Computed values

According to r²SCAN, Zr3Cu5 (P4/mmm) has a formation energy per atom of -0.12 eV per atom.

At the r²SCAN level, W3Co2Al (P21/m) shows a formation energy per atom of -0.09 eV per atom.

At the r2SCAN+rVV10 level, Sc2GeSe5 (P21/c) shows a mass density of 4.59 g/cm³, a decomposition energy (negative if stable) of 64 meV atom⁻¹ and an E_coh of 4.53 eV per atom.

According to r²SCAN, CrCoIrPdPtZn3 (P4/nmm) (remark: the magnetic order is undecided) has a magnetic moment per atom of 0.00 μB/atom.

At the r²SCAN level, Ba3TeS2 (Pnma) shows a magnetic moment per atom of 0.00 μB/atom.

At the r2SCAN+rVV10 level, La2Ni2Se5 (C2) shows a V/N of 21.8 Å3/atom.

At the r2SCAN+U+rVV10 level, YCoTiI7 (P2/c) (remark: the magnetic order is undecided) shows a highest magnetic moment on any atom of 2.63 μ_B, a Js of 0.02 T and an energy of the lowest non-ferromagnetic order relative to the ferromagnetic state of -5 meV per magnetic atom.

According to r²SCAN, the (331) surface of CaCl2 (Fm-3m) has a specific surface energy of 0.25 J m⁻².

At the r2SCAN+U level, NiSc3O6 (R3) shows a mass density of 4.34 g/cm³ and a decomposition energy (negative if stable) of 110 meV atom⁻¹.

At the r2SCAN+rVV10 level, HgZn2O3 (P21) shows a V/N of 12.9 Å3/atom.

At the rev-vdW-DF2 level, MnTi2Se6 (P-31m) shows a formation energy per atom of -0.91 eV per atom.

According to r2SCAN+rVV10, ZrSnO3 (R-3) has a mass density of 4.97 g/cm³ and an E_coh of 6.30 eV per atom.